{"compound": "ordered Sn0.5Ge0.5", "space_group": "Pmm2", "method": "SevenNet-l3i5 (machine-learned potential)", "atomic volume [Å3/atom]": 29.2}